Calculated properties

When an In atom (with a share of the trapped electrons; neighbours O at 2.03, 2.19 and 2.20 Å; nearest metal In at 2.77 Å; 1.98 Å from the defect) at an O vacancy (charge 0; the missing O was bonded to 3 In and 1 Zn; nearest metals In at 1.5 Å, In at 2.0 Å, Zn at 2.8 Å, In at 2.8 Å and In at 3.3 Å) in InGaZnO4 (amorphous, low density, 5.24 g/cm³) is calculated with r2SCAN ΔSCF (remark: not checked against measurements; a learned potential made the glass), the In 3d core-level shift (CLS) from the mean In binding energy in the pristine film is -0.28 eV.